Calculated properties

r2SCAN meta-GGA predicts that the complex formed by the hydrogen interstitial and indium-site silicon in CuAu-I ordered In₀.₅Ga₀.₅As in #115 (In and Ga in alternate (001) planes (the real alloy is mostly random), charge 0, Cs symmetry) has a bond length H-Si (at the defect, 64-site cell, one k-point) of 1.517 Å and a net spin moment of 0 μB.